{"compound": "Ni substituting for Si at the (113) twin boundary in C54 TiSi2", "system": "substituting for Si 1.8 Å from the boundary plane, one solute atom per 0.72 nm², with a the shortest axis and c the longest", "method": "r2SCAN", "remark": "not checked against measurements", "energy change on moving the solute from a substitutional site in bulk TiSi2 to the segregation site [eV]": -0.70}